{"compound": "CaV2O5", "space_group": "Pmmn", "method": "G0W0 from HSE06", "smallest same-spin direct gap from G0W0 on top of HSE06 [eV]": 4.00, "spin splitting of the conduction band edge (HSE06+G0W0) [eV]": 0.00, "G₀W₀(HSE06) fundamental gap [eV]": 4.00, "splitting between majority- and minority-spin valence band edges in HSE06-based G0W0 [eV]": 0.00}
{"compound": "Cu₃InO₆", "space_group": "Cmmm, #65", "method": "G0W0 from HSE06", "smallest same-spin direct gap from G0W0 on top of HSE06 [eV]": 2.24, "spin splitting of the conduction band edge (HSE06+G0W0) [eV]": 0.00, "G₀W₀(HSE06) fundamental gap [eV]": 2.20, "splitting between majority- and minority-spin valence band edges in HSE06-based G0W0 [eV]": 0.00}
{"compound": "AsCuF₇", "space_group": "Imma, #74", "method": "G0W0 from HSE06", "smallest same-spin direct gap from G0W0 on top of HSE06 [eV]": 8.22, "spin splitting of the conduction band edge (HSE06+G0W0) [eV]": 0.00, "G₀W₀(HSE06) fundamental gap [eV]": 8.21, "splitting between majority- and minority-spin valence band edges in HSE06-based G0W0 [eV]": 0.00}
{"compound": "cryolite-type CuF₆Na₃", "space_group": "P2₁/c, #14", "method": "G0W0 from HSE06", "smallest same-spin direct gap from G0W0 on top of HSE06 [eV]": 6.79, "spin splitting of the conduction band edge (HSE06+G0W0) [eV]": 3.59, "G₀W₀(HSE06) fundamental gap [eV]": 6.29, "splitting between majority- and minority-spin valence band edges in HSE06-based G0W0 [eV]": 0.51}
{"compound": "hexagonal FeInO₃", "method": "G0W0 from HSE06", "smallest same-spin direct gap from G0W0 on top of HSE06 [eV]": 3.88, "spin splitting of the conduction band edge (HSE06+G0W0) [eV]": 0.00, "G₀W₀(HSE06) fundamental gap [eV]": 3.86, "splitting between majority- and minority-spin valence band edges in HSE06-based G0W0 [eV]": 0.00}
{"compound": "MoO₆V₃", "space_group": "R3, #146", "method": "G0W0 from HSE06", "smallest same-spin direct gap from G0W0 on top of HSE06 [eV]": 2.12, "spin splitting of the conduction band edge (HSE06+G0W0) [eV]": 0.00, "G₀W₀(HSE06) fundamental gap [eV]": 2.07, "splitting between majority- and minority-spin valence band edges in HSE06-based G0W0 [eV]": 0.00}
{"compound": "CaFe3Ti4O12", "space_group": "Im-3", "method": "G0W0 from HSE06", "smallest same-spin direct gap from G0W0 on top of HSE06 [eV]": 1.99, "spin splitting of the conduction band edge (HSE06+G0W0) [eV]": 0.00, "G₀W₀(HSE06) fundamental gap [eV]": 1.97, "splitting between majority- and minority-spin valence band edges in HSE06-based G0W0 [eV]": 0.97}
{"compound": "AlCr₃Mg₂S₈", "space_group": "R3̄m, #166", "method": "G0W0 from HSE06", "smallest same-spin direct gap from G0W0 on top of HSE06 [eV]": 3.76, "spin splitting of the conduction band edge (HSE06+G0W0) [eV]": 0.00, "G₀W₀(HSE06) fundamental gap [eV]": 3.54, "splitting between majority- and minority-spin valence band edges in HSE06-based G0W0 [eV]": 0.00}
{"compound": "O₃VZn", "space_group": "C2/c, #15", "method": "G0W0 from HSE06", "smallest same-spin direct gap from G0W0 on top of HSE06 [eV]": 2.42, "spin splitting of the conduction band edge (HSE06+G0W0) [eV]": 0.49, "G₀W₀(HSE06) fundamental gap [eV]": 2.13, "splitting between majority- and minority-spin valence band edges in HSE06-based G0W0 [eV]": 1.94}
{"compound": "nickel germanate (Ni₂GeO₄)", "space_group": "Fd3̄m, #227", "method": "G0W0 from HSE06", "smallest same-spin direct gap from G0W0 on top of HSE06 [eV]": 4.78, "spin splitting of the conduction band edge (HSE06+G0W0) [eV]": 0.00, "G₀W₀(HSE06) fundamental gap [eV]": 4.78, "splitting between majority- and minority-spin valence band edges in HSE06-based G0W0 [eV]": 0.00}
{"compound": "F₅O₇V₄", "space_group": "P1, #1", "method": "G0W0 from HSE06", "smallest same-spin direct gap from G0W0 on top of HSE06 [eV]": 2.95, "spin splitting of the conduction band edge (HSE06+G0W0) [eV]": 0.00, "G₀W₀(HSE06) fundamental gap [eV]": 2.93, "splitting between majority- and minority-spin valence band edges in HSE06-based G0W0 [eV]": 0.00}
{"compound": "AlO₃V", "space_group": "R3̄, #148", "method": "G0W0 from HSE06", "smallest same-spin direct gap from G0W0 on top of HSE06 [eV]": 3.49, "spin splitting of the conduction band edge (HSE06+G0W0) [eV]": 0.00, "G₀W₀(HSE06) fundamental gap [eV]": 3.43, "splitting between majority- and minority-spin valence band edges in HSE06-based G0W0 [eV]": 0.00}
{"compound": "CrMgO₄V", "space_group": "Imma, #74", "method": "G0W0 from HSE06", "smallest same-spin direct gap from G0W0 on top of HSE06 [eV]": 3.59, "spin splitting of the conduction band edge (HSE06+G0W0) [eV]": 0.98, "G₀W₀(HSE06) fundamental gap [eV]": 3.25, "splitting between majority- and minority-spin valence band edges in HSE06-based G0W0 [eV]": 0.82}
{"compound": "VO", "space_group": "Pmmn", "method": "G0W0 from HSE06", "smallest same-spin direct gap from G0W0 on top of HSE06 [eV]": 3.71, "spin splitting of the conduction band edge (HSE06+G0W0) [eV]": 0.00, "G₀W₀(HSE06) fundamental gap [eV]": 3.29, "splitting between majority- and minority-spin valence band edges in HSE06-based G0W0 [eV]": 0.00}